* CF$_2$ adsorbate on a clean TiO$_2$(101) substrate (anatase phase), coverage 0.86 per nm², reacted: split into CF (on O and Ti) and F (on Ti), 1 C-F bond opened: r2SCAN+rVV10 (remark: not checked against measurements; other products may be lower) E$_{ads}$ for reactive adsorption from the gas phase (negative if exothermic) -2.41 eV
* amorphous SiCN:H dielectric whose H atomic fraction is 39% (represented by Si$_{36}$N$_{22}$C$_{28}$H$_{54}$), reaction Si-H + NH3 → Si-NH2 + H2 of one molecule with one Si-H bond, at one 1.47 Å bond picked as typical, with the attacked Si bonded to 1 H and 3 N, and the leaving H to 1 Si, in the product: r2SCAN+rVV10 (remark: the glass is a bond-switching model) Si···N separation of the attacked centre and the guest molecule's N 1.71 Å
* an isolated pair of neutral Cd and La atoms, lowest electronic state found, head-on collision, by centre-of-mass energy: scalar-relativistic MP2 (remark: not checked against measurements; less sure, as one determinant describes the pair poorly) minimum interatomic separation R$_{min}$ in a collision at 3 eV 2.217 Å
* a-Al$_2$O$_3$ with a surface OH coverage of 7.2 per nm², bis(cyclopentadienyl)dihydridomolybdenum adsorbed on a full inhibitor layer of (dimethylamino)trimethylsilane (bound by SiMe3(NMe2) + H* → SiC3H9* + C2H7N; 2.7 per nm²), less one molecule per cell,, surface cell area 1.11 nm², p = 10 Pa: transition-state theory on HSE06-D3(BJ)//r2SCAN+rVV10 (remark: not checked against measurements; one patch of a glass that a learned potential made; the slab has a lower form; with estimated vibrations) log10(equilibrium coverage) of the molecularly adsorbed species at 250 °C, as a fraction of sites and with reactions neglected -4.1
* vacuum-separated HfO$_2$ (111) slab containing 5 cation planes and constructed from the non-centrosymmetric orthorhombic structure (space group Pca2_1), polar axis c, with 1 × (O²⁻ added on the positive face and O²⁻ taken off on the negative face) per 45 Å² cell: LDA on r2SCAN+rVV10 geometries (remark: not checked against measurements; includes the effect of the field from its faces' net charge) surface excess energy per unit area relative to the parent crystal, averaged over both sides 1.748 J/m², energy difference E − E$_m$ (m: bulk monoclinic P21/c phase) 538.7 meV per cation, energy change ΔE on adding charges to the faces of the bare film, per pair (negative if exothermic) 0.445 eV
* (431) TB in β-Sn: RPBE (remark: not checked against measurements; a lower structure may exist; the work of separation may be too high) work of separation (W$_{sep}$) 0.56 J/m²
* monoclinic (P21/c) ZrO2 with N on 3.12% of the anion sites and compensating vacancies on 1.56% of the O sites, clamped to the polar phase's (001) plane at 0% biaxial strain, in its own lowest orientation, Zr32O61N2 cell: LDA (remark: not checked against measurements) mean static dielectric constant at fixed strain 19.4, clamped out-of-plane static dielectric constant with the long axis normal to the film and the 2-fold axis in-plane 16.5, orientationally averaged ε$_∞$ 5.41, minimum principal static dielectric constant (clamped, constant strain) 16.3, middle eigenvalue of the static dielectric tensor at fixed strain 20.6, largest principal low-frequency dielectric constant, clamped (fixed strain) 21.2
* dimer-reconstructed Si(100)-(2×1) surface with each dimer atom capped by one I, etch step (*Si)2(*SiI)SiI + I(g) → (*Si)2SiI2 + *SiI• (I• breaking the Si-Si dimer bond), 1.18 nm² supercell: rev-vdW-DF2//r2SCAN+rVV10 (remark: r2SCAN+rVV10 missed its lab check on barriers; a higher saddle may lie on the way; includes the strain of a crowded layer; semilocal DFT tends to lower or remove radicals' barriers; the saddle may be that of another motion) intrinsic activation energy (relative to the adsorbed reactant) 1.47 eV
* LaRh$_3$ (#194), r²SCAN geometry: HSE06 + Boltzmann transport with a constant relaxation time (remark: the same calculation in r2SCAN missed its lab check on Hall coefficients for a constant mean free path) ordinary R$_H$ at 295 K (H ∥ a, low-field limit, negative if electron-like) -1.96 ×10⁻¹⁰ m³/C, weak-field ordinary Hall constant at 295 K for a c-axis field (positive if hole-like) 1.82 ×10⁻¹⁰ m³/C, directionally averaged low-field Hall coefficient R$_0$ at T = 295 K -0.701 ×10⁻¹⁰ m³/C
* first intermediate in Si–Ge bond rupture by aqueous OH⁻ attack on a SiH(GeH$_3$)F–GeH$_3$ cluster representing SiGe, 3 further explicit waters, etchant at 1 mol/L, associative path; at this point: adduct: ωB97M-V/SMD//B3LYP-D4 Wiberg bond index of the Si–Ge bond to the leaving group 0.75, intrinsic atomic orbital partial charge on the central silicon atom 1.00 e, IAO atomic charge on the departing Ge atom 0.00 e, Wiberg bond order of the new Si–O bond 0.67
* amorphous Si$_3$N$_4$ film surface with NH$_2$ and NH site densities of 4.3 and 4.3 nm⁻², respectively, reaction N-H* + Ru(tmm)(CO)3 → N-Ru(CO)3(tmm·H)* (Ru(tmm)(CO)3 = tricarbonyl(trimethylenemethane)ruthenium) at a full inhibitor layer of HCOOH (bound by HCOOH + NH2* → CHO2* + NH3; 4.3 per nm²), surface cell area 1.16 nm², p = 10 Pa: transition-state theory on ωB97M-V//r2SCAN+rVV10 (remark: not checked against measurements; from a constrained structure, not a true saddle; its edge-sharing tetrahedra may be unusually reactive; one patch of a glass that a learned potential made; the product can fall back, so it assumes a further step that takes 1 s; the slab has a lower form; the true top may be higher; with estimated vibrations) lg(r$_{net}$ / s⁻¹) per site, competing pathways excluded, T = 150 °C -12.1, lg(r$_{net}$ / s⁻¹) per site, competing pathways excluded, T = 250 °C -11.1, lg(r$_{net}$ / s⁻¹) per site, competing pathways excluded, T = 350 °C -11.4
* α-cristobalite SiO$_2$(101) surface with a single-silanol density of 4.9 nm⁻², reaction O-Sn(NMe2)3* + NH3 → O-Sn(NH2)(NMe2)2* + HNMe2 (co-reactant's ligand exchange; following O-H* + Sn(NMe2)4 → O-Sn(NMe2)3* + HNMe2; the grafted Sn is bonded to one O of the surface), 1.63 nm² supercell: rev-vdW-DF2//r2SCAN+rVV10 (remark: r2SCAN+rVV10 missed its lab check on barriers) activation barrier from the adsorbed state 0.45 eV, relative energy of the transition state (zero = separated reactants) -0.27 eV, reverse barrier from the adsorbed products 0.44 eV, maximum uphill energy along the full pathway through desorption, from any state to any later one 0.78 eV
* a free-standing (001) film of 6 cation layers cut from polar orthorhombic (Pca21) ZrO2, polar axis c, 1×2 cell, with 1 × (F⁻ added on the positive face and O replaced by F on the negative face) per 53 Å² cell: one-shot HSE06 on r2SCAN+rVV10 orbitals and geometries (remark: not checked against measurements; includes the effect of the field from its faces' net charge; rough, as the bare film leaves this phase) energy change ΔE on adding charges to the faces of the bare film by uptake of HF and loss of H$_2$O (per pair, negative when favoured) -1.540 eV
* gas-phase reaction SiMe3(GeH3) → SiMe3 + GeH3: a collision-limit estimate on r2SCAN-D4//PBE0-D3(BJ) (remark: not checked against measurements) log10 of an upper bound on the high-pressure rate constant in s⁻¹ at 200 °C -14.2, log10 of an upper bound on the high-pressure rate constant in s⁻¹ at 300 °C -8.6, log10 of an upper bound on the high-pressure rate constant in s⁻¹ at 400 °C -4.6
* amorphous oxide with a metal composition of In:Ga:Zn = 5:1:6, mean spectrum of 8 random O atoms, defect-free, melt-quenched sample 3, broadened by 1 eV, energy scale aligned to the experimental peak of ZnO: LAK with a full core hole on r2SCAN geometries (remark: such values missed their lab check; a learned potential made the glass) O K-edge XANES onset energy at σ = 0.25 Mb 531.64 eV, O K-edge absorption centroid position in the 528–548 eV window 538.41 eV, photon energy hν of the single maximum in the O K-edge photoabsorption cross-section 533.7 eV
* H_i in a supercell of m-HfO$_2$(001) between Ti$_3$AlC(001) electrode slabs, embedded 4.1 Å in the electrode at interface 1, 7.5×10¹³ cm⁻²: PBEsol (remark: one site in one model; the oxide holds a little charge at the Fermi level; only its sign was checked against measurements) electron barrier shift (positive for an increase in effective work function) 0.00 eV